Computed values

The reaction OH* + phenol → OPh* + H2O (surface group's replacement) on hydroxylated β-Ga$_2$O$_3$(010) with 5.8 terminal and 5.8 bridging OH/nm² (surface cell area 1.37 nm²) was studied in r2SCAN+rVV10, where its q$_B$(reacting Ga, TS) equals 2.04 e and its q$_B$(reacting H, TS) equals 0.64 e.
Within r2SCAN+rVV10, the etch step CH3Cl(g) → CH3 (on 1 As) + Cl (on 1 Ga) (CH3Cl breaking its C-Cl bond) on bare (110) surface of GaAs (1.35 nm² supercell) (remark: charges from the smooth valence density) is found to have an AIM atomic charge of the reacting Ga at the TS geometry of 0.81 e, an AIM atomic charge of the reacting As at the TS geometry of -0.60 e, an AIM atomic charge of the reacting C at the TS geometry of -0.10 e and an AIM atomic charge of the reacting Cl at the TS geometry of -0.45 e.